Simulation summary

[DFT-HSE06] gahnite (ZnAl2O4), biaxial ε_∥ = +3.6%, (111) plane: calculated smallest direct gap = 5.158 eV, hole mass (harmonic mean over directions) = 0.881 m_e, energy relative to the unstrained cell = 33.12 meV/atom, mean in-plane stress, positive in tension = 14.93 GPa
[DFT-r2SCAN] PbZn7O8 (space group P3m1, No. 156): density = 6.444 g/cm³, mean distance to the nearest neighbour = 1.996 Å, lattice constant a = 6.619 Å, lattice constant c = 5.385 Å, mean distance from the Pb site to its 4 nearest neighbours = 2.370 Å
[RPA@PBEsol] Hf2CoIn (space group P4/mmm, No. 123), spin-unpolarized (remark: doubtful: it includes the strain energy of another functional's geometry): energy relative to the ferromagnetic start = 112.6 meV per Co atom
[r2SCAN+D3(BJ)] C3H5N9 (space group P-1), -1.5% biaxial strain in the (001) plane (remark: doubtful): hole mass (harmonic mean over directions) = 5.331 m_e